We ran PBEsol on the SnTe3(110) surface in #123 (15.7 Å thick) (remark: doubtful) and found that its surface energy per unit area is 0.20 J/m².
When the Ba2CN2I2(010) surface in #12 (4.7 Å thick) is calculated with r2SCAN, the calculated band gap is 3.66 eV.
We ran r2SCAN+rVV10 on In2AlPdRhPtZr3 in #6 and found that its density of electronic states g(E) within roughly 0.4 eV on either side of the Fermi level is 0.349 states/eV per atom.
We ran rev-vdW-DF2 on RhSn2 in I4/mcm (remark: doubtful: it includes the strain energy of another functional's geometry) and found that its enthalpy of formation is -0.43 eV atom⁻¹.
When the point defect Al_{Zn} (site 4 of 5) in Zn5CdO6 in #6 (1 out of 10) is calculated with HSE06, the calculated largest gap near EF is 1.790 eV and the calculated E_LUMO − E_HOMO is 0.000 eV.
We ran PBEsol on the neutral point defect V_{Mn} (next to 3 Co, 3 Mn and 6 Nb) in AlCo3Mn5Nb3 in #156 (36 atoms per supercell) and found that its density of electronic states g(E) within roughly 0.4 eV on either side of the Fermi level is 1.213 states/eV per atom, its spin polarization ratio near the Fermi energy is -1.64 %, its total spin moment ms of the cell is 2.781 μB and its highest spin moment of any atom is 0.631 μB.
We ran HSEsol on a (110) film of MnMoV2 (~8 Å thick, outermost Mn replaced by Hf) and found that its density of electronic states g(E) within roughly 0.2 eV on either side of the Fermi level is 0.692 states/eV per atom.
When the point defect Al_{Ga} in GaNbZr in #139 (1 out of 10) is calculated with r2SCAN+SOC, the density of electronic states g(E) within roughly 0.4 eV on either side of the Fermi level is 0.754 states/eV per atom.
We ran LDA on the neutral point defect N_{i} in WGeAs in #12 (pure-element reservoirs, 36-atom supercell) (remark: doubtful: it includes the strain energy of another functional's geometry) and found that its formation enthalpy is 0.77 eV.
We ran r2SCAN on the Ga3Co7(010) surface in #12 (8.1 Å thick) and found that its work function is 4.87 eV.
When the Ru4WTi3(11-20) surface in #166 (6.5 Å thick) is calculated with r2SCAN, the work function is 4.66 eV.
We ran r2SCAN+rVV10 on the neutral point defect V_{Mn} (6-fold site) in Mn3Nb6O11 in #164 (40 atoms per supercell) (remark: not the ground state) and found that its total spin moment ms of the cell is 23 μB and its highest spin moment of any atom is 4.340 μB.
When the alpha-PbO2-type tin dioxide(110) surface (11.0 Å thick) is calculated with BEEF-vdW, the EA is 6.14 eV. Experimentally, SnO2 (P42/mnm) has an electron affinity of 4.3 eV.
We ran r2SCAN on the neutral point defect Hg_{Pb} (site 2 of 2) in HgSn3Pb2S6 in #1 (pure-element reservoirs, 36-atom supercell) (remark: doubtful: it includes the strain energy of another functional's geometry) and found that its formation enthalpy is 0.89 eV.
When the neutral point defect V_{Ti} in InFe4Ti in #216 (24 atoms per supercell) is calculated with WC (remark: doubtful), the density of electronic states g(E) within roughly 0.4 eV on either side of the Fermi level is 0.899 states/eV per atom, the spin polarization ratio near the Fermi energy is -17.94 %, the total spin moment ms of the cell is 27.89 μB and the highest spin moment of any atom is 1.945 μB.
We ran r2SCAN+D3(BJ) on the (100) surface of Cd2STe in Pmn21 (13.1 Å film) and found that its EA is 4.04 eV.